First-principles data

Compound; Case; Functional; Remark; Result
the aqueous cleavage of the Si-O bond of SiF3-OAl(OH)2(H2O) (a cluster model of a silicate of Al) by water; 3 further explicit waters, in pure water, associative path; r²SCAN-D4/SMD//B3LYP-D4; "this method missed its lab check; the metal has fewer neighbors than in many solids, so may react far more easily than its film; the metal may hold too few waters; forms with a further bridge, which can be much lower, were left out"; "Gibbs energy of activation at 25 °C taken as the largest increase from the reactants or any preceding minimum 41.4 kJ mol⁻¹; log10 of the Eyring rate constant per bond (s⁻¹) in pure water at 25 °C 5.5"
the aqueous cleavage of the Zr-O bond of ZrF3-OSi(OH)3 (a cluster model of a silicate of Zr) by HF2⁻; 3 further explicit waters, etchant at 1 mol/L, an alternative to the lowest path found, a path on which the metal first binds the new group; LC-ωPBE-D3(BJ)/SMD//B3LYP-D4; "this method missed its lab check; the metal has fewer neighbors than in many solids, so may react far more easily than its film; the metal may hold too few waters; ωB97M-V's barriers on metals are below measured ones; forms with a further bridge, which can be much lower, were left out"; Gibbs energy of activation at 25 °C taken as the largest increase from the reactants or any preceding minimum 40.0 kJ mol⁻¹
aqueous Si(GeH₃)(SiH₃)(OH)-GeH₃ + F⁻ reaction (Si–Ge cleavage, SiGe cluster model); 3 further explicit waters, etchant at 1 mol/L, associative path; LC-ωPBE-D3(BJ)/SMD//B3LYP-D4; "this method missed its lab check; ωB97M-V's barriers for Ge and SiGe are far above those from measured etch rates"; "Gibbs energy of activation at 25 °C taken as the largest increase from the reactants or any preceding minimum 70.3 kJ mol⁻¹; log10 of the per-bond transition state theory rate in s⁻¹ at 25 °C in 1 M etchant 0.5"
the aqueous cleavage of the Si-O bond of Si(OH)3-OSi(OH)3 (a cluster model of SiO2) by H3PO4 with H3O⁺; 3 further explicit waters, etchant at 1 mol/L, its parts already together, an alternative to the lowest path found, associative path; PBE0-D3(BJ)/SMD//B3LYP-D4; this method missed its lab check; Gibbs energy of activation at 25 °C taken as the largest increase from the reactants or any preceding minimum 74.1 kJ mol⁻¹
Ge-Si bond oxidation in an aqueous medium with H₂O₂ as the oxidizing agent (SiGe represented by a GeH₂(SiH₃)-SiH₃ cluster); 4 further explicit waters, etchant at 1 mol/L, an alternative to the lowest path found, one-step oxidation; ωB97M-V/SMD//B3LYP-D4; "this method missed its lab check; ωB97M-V's barriers for Ge and SiGe are far above those from measured etch rates"; Gibbs energy of activation at 25 °C taken as the largest increase from the reactants or any preceding minimum 137.9 kJ mol⁻¹
acid hydrolysis of the Si–N bond in the silicon nitride cluster model Si(NHSiH₃)₂(OH)-NHSiH₃ by H₃O⁺ in aqueous solution; 3 further explicit waters, etchant at 1 mol/L, an alternative to the lowest path found, associative path; LC-ωPBE-D3(BJ)/SMD//B3LYP-D4; "this method missed its lab check; ωB97M-V's Si-N barriers are far below those from measured etch rates"; Gibbs energy of activation at 25 °C taken as the largest increase from the reactants or any preceding minimum 54.1 kJ mol⁻¹
aqueous SiF₃-N(CH₃)₂ + HF + H₃O⁺ reaction (Si–N cleavage, SiCN cluster model); 3 further explicit waters, etchant at 1 mol/L, its parts already together, associative path; LC-ωPBE-D3(BJ)/SMD//B3LYP-D4; "this method missed its lab check; ωB97M-V's Si-N barriers are far below those from measured etch rates"; "Gibbs energy of activation at 25 °C taken as the largest increase from the reactants or any preceding minimum 74.0 kJ mol⁻¹; log10 of the per-bond transition state theory rate in s⁻¹ at 25 °C with 1 M preformed etchant complex -0.2"
Ti–N bond cleavage in Ti(OH)₃-NHTi(OH)₃ (a cluster model of an oxidized titanium nitride surface) by HCl in aqueous solution; 3 further explicit waters, etchant at 1 mol/L, its parts already together, a path on which the metal first binds the new group; ωB97M-V/SMD//B3LYP-D4; "this method missed its lab check; rough, as its top isn't a saddle; the metal has fewer neighbors than in many solids, so may react far more easily than its film; the metal may hold too few waters; ωB97M-V's barriers on metals are below measured ones; forms with a further bridge, which can be much lower, were left out"; "Gibbs energy of activation at 25 °C taken as the largest increase from the reactants or any preceding minimum 25.0 kJ mol⁻¹; log10 of the per-bond transition state theory rate in s⁻¹ at 25 °C with 1 M preformed etchant complex 8.4"
neutral Hf–O bond hydrolysis in HfF₃–OHf(OH)₃ (HfO₂ cluster model) in water; 3 further explicit waters, in pure water, hydrolysis; ωB97M-V/C-PCM//B3LYP-D4; "this method missed its lab check; the metal has fewer neighbors than in many solids, so may react far more easily than its film; the metal may hold too few waters; ωB97M-V's barriers on metals are below measured ones; forms with a further bridge, which can be much lower, were left out"; "Gibbs energy of activation at 25 °C taken as the largest increase from the reactants or any preceding minimum 75.7 kJ mol⁻¹; log10 of the Eyring rate constant per bond (s⁻¹) in pure water at 25 °C -0.5"
the aqueous oxidation of the Si-Si bond of SiHF2-SiH3 (a cluster model of silicon) by H2O2 with HCl; 3 further explicit waters, etchant at 1 mol/L, its parts already together, multistep oxidation; ωB97M-V/C-PCM//B3LYP-D4; this method missed its lab check; "Gibbs energy of activation at 25 °C taken as the largest increase from the reactants or any preceding minimum 88.4 kJ mol⁻¹; log10 of the per-bond transition state theory rate in s⁻¹ at 25 °C with 1 M preformed etchant complex -2.7"
the aqueous cleavage of the Ti-O bond of Ti(OSiH3)2(OH)-OSiH3 (a cluster model of a silicate of Ti) by HCl; 3 further explicit waters, etchant at 1 mol/L, its parts already together, a path on which the metal first binds the new group; ωB97M-V/SMD//B3LYP-D4; "this method missed its lab check; the metal has fewer neighbors than in many solids, so may react far more easily than its film; the metal may hold too few waters; ωB97M-V's barriers on metals are below measured ones; forms with a further bridge, which can be much lower, were left out"; "Gibbs free energy barrier at 25 °C (largest rise from the reactants or any preceding minimum, including off-path minima) 56.4 kJ mol⁻¹; log10 of the per-bond transition state theory rate in s⁻¹ at 25 °C with 1 M preformed etchant complex 2.9"
the aqueous cleavage of the Hf-N bond of Hf(NH2)3-NHHf(NH2)3 (a cluster model of a nitrogen-rich nitride of Hf) by F⁻; 3 further explicit waters, etchant at 1 mol/L, a path on which the metal first binds the new group; ωB97M-V/C-PCM//B3LYP-D4; "this method missed its lab check; another path, with a much lower barrier, may be taken instead; the metal has fewer neighbors than in many solids, so may react far more easily than its film; the metal may hold too few waters; ωB97M-V's barriers on metals are below measured ones; forms with a further bridge, which can be much lower, were left out"; "Gibbs energy of activation at 25 °C taken as the largest increase from the reactants or any preceding minimum 68.0 kJ mol⁻¹; log10 of the per-bond transition state theory rate in s⁻¹ at 25 °C in 1 M etchant 0.9"
the aqueous cleavage of the Ge-H bond of Ge(GeH3)3-H (a cluster model of germanium) by acid hydrolysis with H3O⁺; 3 further explicit waters, etchant at 1 mol/L, direct path with no adduct; ωB97M-V/SMD//B3LYP-D4; "this method missed its lab check; ωB97M-V's barriers for Ge and SiGe are far above those from measured etch rates"; "Gibbs energy of activation at 25 °C taken as the largest increase from the reactants or any preceding minimum 143.2 kJ mol⁻¹; log10 of the per-bond transition state theory rate in s⁻¹ at 25 °C in 1 M etchant -12.3; dilute-limit log k at 25 °C (k = second-order Eyring rate constant per bond in M⁻¹ s⁻¹) -12.3"
the aqueous oxidation of the Si-Si bond of SiF-Si across the dimer of a nine-atom cage cut from Si(100) and capped with H (a cluster model of silicon) by HO2⁻; 3 further explicit waters, etchant at 1 mol/L, multistep oxidation; ωB97M-V/C-PCM//B3LYP-D4; "this method missed its lab check; rough, as its top isn't a saddle"; "Gibbs energy of activation at 25 °C taken as the largest increase from the reactants or any preceding minimum 32.9 kJ mol⁻¹; log10 of the per-bond transition state theory rate in s⁻¹ at 25 °C in 1 M etchant 7.0"
reaction of the HF₂⁻ anion with Ga(OH)F(H₂O)–NHGa(OH)₂(H₂O) (model compound for GaN) that cleaves the Ga–N linkage in water; 3 further explicit waters, etchant at 1 mol/L, an alternative to the lowest path found, a path on which the metal first binds the new group; r²SCAN-D4/SMD//B3LYP-D4; "this method missed its lab check; the metal has fewer neighbors than in many solids, so may react far more easily than its film; the metal may hold too few waters; ωB97M-V's barriers on metals are below measured ones; forms with a further bridge, which can be much lower, were left out"; Gibbs energy of activation at 25 °C taken as the largest increase from the reactants or any preceding minimum 69.1 kJ mol⁻¹
silicon–carbon bond cleavage by HF under aqueous conditions for SiC or SiCO modeled as the cluster Si(OH)₃-CH₂SiH₃; 6 further explicit waters, etchant at 1 mol/L, an alternative to the lowest path found, associative path; LC-ωPBE-D3(BJ)/SMD//B3LYP-D4; this method missed its lab check; Gibbs energy of activation at 25 °C taken as the largest increase from the reactants or any preceding minimum 189.9 kJ mol⁻¹